DFT results

- alpha-alumina, substitutional scandium impurity at the aluminum site (ScAl), charge +1, spin 1/2, about C1 symmetry, nucleus: O with 3 Al at 1.86 to 2.01 Å, with the most spin: r²SCAN on HSE06 geometries ¹⁷O quadrupole coupling constant -8.39 MHz, spin density integrated over the atom's Voronoi cell 0.509 electrons
- monoclinic HfO2 in P21/c, Si on Hf's site next to W on Hf's site, charge -1, spin 1/2, about C1 symmetry, nucleus: O with 1 Si at 1.70 Å and 2 Hf at 2.13 Å, 5.72 Å from the atom with the most spin: r²SCAN on HSE06 geometries (remark: may be spin-contaminated) ¹⁷O quadrupole coupling constant 2.41 MHz, spin density integrated over the atom's Voronoi cell -0.044 electrons
- HfSiO4 in I41/amd, La on Hf's site next to Y on Hf's site, charge 0, spin 1, about C1 symmetry, nucleus: O with 1 Si at 1.65 Å and 1 Hf at 2.09 Å, with the most spin: r²SCAN on HSE06 geometries (remark: the defect's images may have set the spin's place) ¹⁷O quadrupole coupling constant -7.73 MHz, spin density integrated over the atom's Voronoi cell 0.495 electrons
- HfZrO4 (HZO) in Pc, monoclinic, hydrogen–lanthanum complex (H_i–La_Zr), polar orthorhombic phase, Hf and Zr in alternate (001) planes, charge +1, spin 1/2, about C1 symmetry, nucleus: O with 1 Zr at 2.13 Å, 2 Hf at 2.15 to 2.24 Å and 1 La at 2.46 Å, 4.68 Å from the atom with the most spin: r²SCAN on HSE06 geometries (remark: a lower, rearranged state exists) ¹⁷O quadrupole coupling constant -1.70 MHz, spin density integrated over the atom's Voronoi cell 0.023 electrons